Calculated properties

cubic Li2Ce [Fd-3m]; SevenNet-l3i5 (machine-learned potential); G_Hill: 5.94 GPa; VRH-averaged elastic modulus E: 16.14 GPa; elastic modulus C11: 27.50 GPa; elastic modulus C12: 14.92 GPa; elastic modulus C44: 5.72 GPa
Ag2Hf2MnF14 [C2/m]; PBE+U; net spin moment: 0.25 μB/atom